formula, space group, method, hull distance [meV per atom], crystal binding energy relative to isolated atoms [eV/atom], theoretical density [g/cc]
indium gallium fluoride (In₂GaF₅), #15, r2SCAN+rVV10, 35, 3.98, 4.93